- Br3 Cl3 Ru2 (Amm2), (001)-plane biaxial strain: +2.4%, cell clamped out of plane: rVV10 mean density of states in a window of roughly ±0.2 eV centred on EF 0.810 states/eV per atom, strain energy per atom 5.891 meV per atom, average in-plane normal stress (+ tensile, − compressive) 1.380 GPa